Computed values

VSnSe4 (P-3m1), ε_[11-20] = +1.5%, uniaxial by DFT-LDA → net magnetization 0.18 μB per atom
ScFeGe (P-62m) by DFT-LDA → net magnetization 0.52 μB per atom